- orthorhombic Hf3CN2 (Immm), keeping the Ti3CN2 lattice: DFT (PBEsol) phonon-limited resistivity at 300 K 5.7 μΩ cm